First-principles data

Q: What does r²SCAN+rVV10 give for the reaction Ga-O-H* + GaMe3 → Ga-O-GaMe2* + CH4 (next cycle's ligand exchange; following O-H* + GaMe3 → O-GaMe2* + CH4 and then O-GaMe2* + H2O → O-GaMe(OH)* + CH4 and then O-GaMe(OH)* + H2O → O-Ga(OH)2* + CH4; the grafted Ga is bonded to one O and one OH of the surface) on OH-terminated α-cristobalite SiO₂(101) with 4.9 OH nm⁻² as single silanols (slab area 1.63 nm² per cell) (remark: the starting surface has a lower form)?
A: The position of the slab's highest filled level on the vacuum scale prior to the reaction step is -7.76 eV, the vacuum-referenced LUMO level of the slab prior to the reaction is -1.70 eV, the change in outward dipole moment per cell from the initial surface to the transition state is -0.03 e Å and the Hirshfeld (stockholder) charge of the reacting O atom in the transition structure is -0.31 e.